Simulation summary

1. amorphous In-Ga oxide (In:Ga = 1:1), Ga atom (bonded to 5 O; to 4 O without the defect; 2.48 Å from the defect) at interstitial H (charge -1; as a hydroxyl; nearest metals Ga at 2.3 Å, Ga at 2.5 Å, In at 2.6 Å, Ga at 2.6 Å and In at 2.9 Å): HSE06 on r2SCAN geometries (remark: such values missed their lab check; a learned potential made the glass; metals trap two of the electrons, and in HSE06 such forms are almost never as stable as charge +1; includes a lasting rearrangement of the glass) ⁷¹Ga quadrupole coupling C_Q (eQV_zz/h) 22.8 MHz
2. amorphous Ga2O3, Ga atom (bonded to 5 O; to 4 O without the defect; 3.24 Å from the defect) at an O vacancy (charge +2; the missing O was bonded to 3 Ga; nearest metals Ga at 1.9 Å, Ga at 2.2 Å, Ga at 2.9 Å, Ga at 3.0 Å and Ga at 3.2 Å): HSE06 on r2SCAN geometries (remark: such values missed their lab check; a learned potential made the glass; includes a lasting rearrangement of the glass) ⁷¹Ga quadrupole coupling C_Q (eQV_zz/h) -13.4 MHz
3. amorphous Ga-Zn oxide (Ga:Zn = 2:1), Ga atom (bonded to 4 O; 3.82 Å from the defect) at interstitial H (charge -1; as a hydroxyl; nearest metals Ga at 2.4 Å, Zn at 2.5 Å, Zn at 2.6 Å, Zn at 2.6 Å and Ga at 2.7 Å): LAK on r2SCAN geometries (remark: such values missed their lab check; a learned potential made the glass; metals trap two of the electrons; includes a lasting rearrangement of the glass) ⁷¹Ga quadrupole coupling C_Q (eQV_zz/h) -18.0 MHz
4. amorphous In-Ga-O with In:Ga = 1:5, Ga atom (bonded to 5 O at 1.82 to 2.11 Å), quenched sample no. 5, free of defects: HSE06 on r2SCAN geometries (remark: such values missed their lab check; a learned potential made the glass; the sign means little, as η is near 1) ⁷¹Ga quadrupole coupling C_Q (eQV_zz/h) -20.6 MHz
5. amorphous mixed oxide of indium, gallium and zinc in the atomic proportions 1:1:2, Ga atom (bonded to 4 O; 3.57 Å from the defect) at an O vacancy (charge 0; the missing O was bonded to 2 Ga and 1 Zn; nearest metals Ga at 1.5 Å, Ga at 1.7 Å, Zn at 2.0 Å, Zn at 3.5 Å and Ga at 3.6 Å): LAK on r2SCAN geometries (remark: such values missed their lab check; a learned potential made the glass) ⁷¹Ga quadrupole coupling C_Q (eQV_zz/h) 13.1 MHz
6. amorphous In-Ga oxide (In:Ga = 3:1), Ga atom (bonded to 4 O; to 5 O without the defect; 2.68 Å from the defect) at interstitial H (charge +1; as a hydroxyl; nearest metals Ga at 2.5 Å, In at 2.5 Å, Ga at 2.7 Å, In at 2.7 Å and Ga at 3.0 Å): LAK on r2SCAN geometries (remark: such values missed their lab check; a learned potential made the glass; includes a lasting rearrangement of the glass) ⁷¹Ga quadrupole coupling C_Q (eQV_zz/h) 19.7 MHz
7. amorphous mixed oxide of indium, gallium and zinc in the atomic proportions 1:3:2, Ga atom (bonded to 4 O at 1.84 to 1.91 Å), quenched sample no. 8, free of defects: HSE06 on r2SCAN geometries (remark: such values missed their lab check; a learned potential made the glass) ⁷¹Ga quadrupole coupling C_Q (eQV_zz/h) 18.9 MHz
8. amorphous mixed oxide of indium, gallium and zinc in the atomic proportions 1:4:1, Ga atom (bonded to 5 O at 1.88 to 2.04 Å), quenched sample no. 3, free of defects: r²SCAN (remark: such values missed their lab check; a learned potential made the glass) ⁷¹Ga quadrupole coupling C_Q (eQV_zz/h) -14.0 MHz, EFG asymmetry parameter η 0.75
9. amorphous In-Ga-Zn oxide (In:Ga:Zn = 3:1:1), Ga atom (bonded to 5 O at 1.89 to 2.08 Å), defect-free, quenched sample 7: r²SCAN (remark: such values missed their lab check; a learned potential made the glass) ⁷¹Ga quadrupole coupling C_Q (eQV_zz/h) 8.8 MHz, EFG asymmetry parameter η 0.58
10. amorphous In-Ga-O with In:Ga = 2:1, Ga atom (bonded to 4 O; 2.47 Å from the defect) at an O vacancy holding one H (charge +1; as H on metal; the missing O was bonded to 2 In and 2 Ga; nearest metals Ga at 1.8 Å, Ga at 2.6 Å, In at 2.7 Å, Ga at 3.5 Å and Ga at 3.5 Å): LAK on r2SCAN geometries (remark: such values missed their lab check; a learned potential made the glass; includes a lasting rearrangement of the glass) ⁷¹Ga quadrupole coupling C_Q (eQV_zz/h) 25.2 MHz
11. amorphous In-Ga-Zn oxide (In:Ga:Zn = 1:2:1), Ga atom (bonded to 4 O; 3.27 Å from the defect) at interstitial H (charge -1; as a hydroxyl; nearest metals In at 2.6 Å, In at 2.6 Å, Ga at 2.7 Å, Ga at 2.8 Å and Ga at 3.0 Å): LAK on r2SCAN geometries (remark: such values missed their lab check; a learned potential made the glass; metals trap two of the electrons, and in HSE06 such forms are almost never as stable as charge +1; includes a lasting rearrangement of the glass; the sign means little, as η is near 1) ⁷¹Ga quadrupole coupling C_Q (eQV_zz/h) 18.1 MHz
12. amorphous mixed oxide of indium, gallium and zinc in the atomic proportions 2:3:1, Ga atom (bonded to 4 O at 1.80 to 1.94 Å), quenched sample no. 5, free of defects: r²SCAN (remark: such values missed their lab check; a learned potential made the glass) ⁷¹Ga quadrupole coupling C_Q (eQV_zz/h) 26.1 MHz, EFG asymmetry parameter η 0.55
13. amorphous In-Ga-Zn oxide (In:Ga:Zn = 3:2:1), Ga atom (bonded to 5 O at 1.87 to 2.21 Å), defect-free, quenched sample 4: HSE06 on r2SCAN geometries (remark: such values missed their lab check; a learned potential made the glass) ⁷¹Ga quadrupole coupling C_Q (eQV_zz/h) 17.6 MHz
14. amorphous mixed oxide of indium, gallium and zinc in the atomic proportions 5:1:6, Ga atom (bonded to 4 O; 2.95 Å from the defect) at interstitial H (charge -1; as a hydroxyl; nearest metals Zn at 2.3 Å, Zn at 2.4 Å, Zn at 2.5 Å, In at 2.9 Å and Zn at 2.9 Å): r²SCAN (remark: such values missed their lab check; a learned potential made the glass; it may ionize in a larger cell; metals trap two of the electrons, and in HSE06 such forms are almost never as stable as charge +1; includes a lasting rearrangement of the glass) ⁷¹Ga quadrupole coupling C_Q (eQV_zz/h) -8.6 MHz, EFG asymmetry parameter η 0.74
15. amorphous mixed oxide of indium, gallium and zinc in the atomic proportions 1:3:6, Ga atom (bonded to 4 O; 3.41 Å from the defect) at an O vacancy holding one H (charge -1; as H on metal; the missing O was bonded to 2 Ga and 1 Zn; nearest metals Ga at 1.7 Å, Zn at 1.9 Å, Ga at 2.5 Å, Zn at 3.2 Å and Ga at 3.3 Å): HSE06 on r2SCAN geometries (remark: such values missed their lab check; a learned potential made the glass; it may ionize in a larger cell; metals trap two of the electrons, and in HSE06 such forms are almost never as stable as charge +1) ⁷¹Ga quadrupole coupling C_Q (eQV_zz/h) 11.6 MHz
16. amorphous Ga-Zn-O with Ga:Zn = 1:2, Ga atom (bonded to 4 O at 1.80 to 1.86 Å), quenched sample no. 7, free of defects: HSE06 on r2SCAN geometries (remark: such values missed their lab check; a learned potential made the glass) ⁷¹Ga quadrupole coupling C_Q (eQV_zz/h) 14.6 MHz